| compound | system | method | remark | log₁₀ of the net reaction rate per surface site (s⁻¹) at 150 °C, side reactions ignored | log₁₀ of the net reaction rate per surface site (s⁻¹) at 250 °C, side reactions ignored | log₁₀ of the net reaction rate per surface site (s⁻¹) at 350 °C, side reactions ignored | log₁₀ of the net reaction rate per surface site (s⁻¹) at 450 °C, side reactions ignored |
|---|---|---|---|---|---|---|---|
| amorphous InGaZnO4 with 6.9×10¹⁴ OH/cm² | reaction Ru(tmm)(CO)3 → Ru(tmm)(CO)2* + CO (Ru(tmm)(CO)3 = tricarbonyl(trimethylenemethane)ruthenium), supercell area 1.16 nm², p_gas = 10 Pa | transition-state theory on rev-vdW-DF2//r2SCAN+rVV10 | this method missed its lab check on sticking probabilities; one patch of a glass that a learned potential made; the slab has a lower form; with estimated vibrations | -12.3 | -10.0 | -8.5 | -7.4 |